Calculated properties

## MgSc4PdCu2 in R-3m, (11-20) face, 4.7 Å thick layer
DFT (LDA) results
density of states within about 0.2 eV of the Fermi level: 1.141 states/eV per atom

## Y4CNO2 in I4/mmm, neutral Y vacancy (next to 1 C, 1 N and 4 O), 32-atom cell
DFT-r2SCAN results
density of states within about 0.4 eV of the Fermi level: 0.108 states/eV per atom

## aluminium in I4/mmm, (110) face, 10.0 Å thick layer
DFT-r2SCAN results
computed band gap: 0.00 eV
lab value: bulk Al (phase not stated): band gap 0 eV (a metal, no gap)

## Rh2Co, thin (0001)-oriented layer, parent-cubic {111} orientation, thickness of about 13 Å, with replacement of the outermost rhodium by silver
DFT (LDA) results
computed band gap: 0.00 eV

## Pb2Ti3O8 in C2/m, (110) face, 5.3 Å thick layer
DFT-PBEsol results
surface energy: 0.64 J/m2

## tetragonal yttrium disilicide, Gd-on-Y substitution (GdY), 1/10 substitution
DFT-PBEsol results
substitution energy: -0.16 eV

## MoNi2Si3 in Pmc21
BLYP results
density of states within about 0.4 eV of the Fermi level: 0.313 states/eV per atom

## MgCd3Se2Te2 in P3m1, neutral Te interstitial (Te_i), 48-atom cell, chemical potentials of the pure elements
DFT (LDA) results
remark: doubtful: it includes the strain energy of another functional's geometry
formation energy: 0.93 eV

## BaCu2SnS4 in P3121, Br substituting for S (site 1 of 2), 1 in 12
MACE-MPA-0 (machine-learned potential) results
substitution energy: -0.06 eV

## Hf8SbAs3 in Amm2
DFT-PBEsol results
formation energy: -0.68 eV/atom

## hafnium trisulphide in P21/m, Na-on-Hf substitution (NaHf), 1/8 substitution
r²SCAN+rVV10 results
net spin moment of the cell: 1 μB
largest spin moment on one atom: 0.153 μB

## Pb5CdSe6 in C2/m, (010) surface, 12.8 Å film
DFT-PBEsol results
surface energy: 0.39 J/m2